Experiment gives Ga2O3 (β, monoclinic, C2/m) a smallest direct gap of 4.76 eV.
Task: estimate the evGW0@r2SCAN result for CaIrO3-type Ga2O3 [Cmcm, orthorhombic].
Answer: computed smallest direct gap 3.539 eV

Q: What does HSE06 give for trigonal SnCdSe2 [P3m1, trigonal]?
A: The computed band gap is 0.67 eV.

Q: What does PBEsol give for orthorhombic SnSi2O6 [C222, orthorhombic] (under 5 GPa pressure)?
A: The volume is 15.2 Å³/atom.

Q: What does SevenNet-l3i5 (machine-learned potential) give for monoclinic C4H7I2NSe2 [Cc, monoclinic]?
A: The volume is 19.2 Å³/atom.